C₁₆H₁₄IN₃S₂ in No. 1
functional: PBEsol+D3(BJ)
remark: doubtful: it includes the strain energy of another functional's geometry
formation energy per atom: 0.01 eV/atom

Cu₇Pt₅ in No. 8, with the lattice vectors of Pt₅Pd₇
functional: PBEsol
mean nearest-neighbor separation: 2.697 Å
mean bond length between the Cu site and its 12 nearest neighbours: 2.739 Å

chalcopyrite AgGaS₂, +1.6% equibiaxial strain in (110), other strain components zero
functional: PBEsol
remark: doubtful: two programs disagree under PBEsol
E_strained − E_unstrained: 4.896 meV per atom

Al₃Ga₂InP₆ in No. 146
functional: GFN1-xTB (tight binding)
wavenumber of the lowest-lying optical phonon at the Brillouin zone centre (negative if imaginary): 71.86 cm-1